DFT results

A Ga atom (neighbours O at 1.91, 1.92, 1.95 and 2.12 Å; H at 1.57 Å; nearest metal Zn at 2.89 Å; 1.57 Å from the defect) at an O vacancy holding one H (charge -1; as H on metal; the missing O was bonded to 2 Ga and 1 Zn; nearest metals Zn at 1.5 Å, Ga at 1.7 Å, Ga at 2.1 Å, In at 3.3 Å and In at 3.8 Å) in reduced-density amorphous InGaZnO₄ (ρ = 5.24 g cm⁻³) was studied in HSE06 ΔSCF on r2SCAN geometries (remark: not checked against measurements; a learned potential made the glass; metals trap two of the electrons, and in HSE06 such forms are almost never as stable as charge +1; without the cell's charged background, about 0.2 eV higher per unit of positive charge), where its EB(Ga 2p) − ⟨EB(Ga 2p, defect-free film)⟩ equals -0.44 eV.